First-principles data

At the DFT-HSE06 level, the Si 2p3/2 XPS peak of tetragonal Pt2Si [I4/mmm] shows an EB referred to the Fermi level of 100.36 eV.

At the DFT-r2SCAN level, the Ge 3d core level of L12 Ni3Ge [Pm-3m] (reference: germanium, in space group 227) shows an EB referred to the Fermi level of 29.05 eV, a shift in binding energy of -0.31 eV, an initial-state contribution to the core-level shift of -0.02 eV and a final-state contribution to the core-level shift of -0.30 eV.